Calculated properties

elementary step NH3* → NH2* + H* on the Ru(0001) surface precovered by 1.9 Me-amd nm⁻², 1.59 nm² cell, Me-amd: N,N'-dimethylacetamidinate / rev-vdW-DF2 (remark: this method missed its lab check on clean surfaces' barriers) / forward activation barrier from the adsorbed reactant: 1.24 eV / E_TS − E(separately adsorbed products): 1.35 eV
HCOOH(ads) → COOH(ads) + H(ads) on MeCp-covered Ir(211) (1.6 MeCp/nm²), lateral cell area: 1.82 nm² / optB88-vdW//rev-vdW-DF2 (remark: the same calculation in rev-vdW-DF2 missed its lab check on clean surfaces' barriers) / forward activation barrier from the adsorbed reactant: 0.20 eV / E_TS − E(separately adsorbed products): 1.18 eV
MoO2I2* → MoO2I* + I* on Mo(321) precovered with 5.4 Si/nm², lateral cell area: 1.11 nm² / r2SCAN+rVV10//rev-vdW-DF2 (remark: the same calculation in rev-vdW-DF2 missed its lab check on clean surfaces' barriers; it may split as it lands) / forward activation barrier from the adsorbed reactant: 0.31 eV
bond scission of adsorbed CHCHCHCCHCH that gives CHCHCCHCHC* and H* on rhodium (100) / rev-vdW-DF2 (remark: this method missed its lab check) / forward activation barrier from the adsorbed reactant: 0.59 eV